First-principles data

HSE06 gives a substitutional C atom neighboring the C interstitial (C_Si–C_i) in c-Si (charge 0, spin 1, about D2d symmetry, nucleus: Si with 4 Si at 2.35 to 2.36 Å, 7.22 Å from the atom with the most spin, mean of 8 alike) (remark: the isotropic part lacks core polarization) an isotropic HFCC of ²⁹Si of -3.28 MHz and an axial component b of the ²⁹Si hyperfine tensor (A∥ = a + 2b) of -0.30 MHz.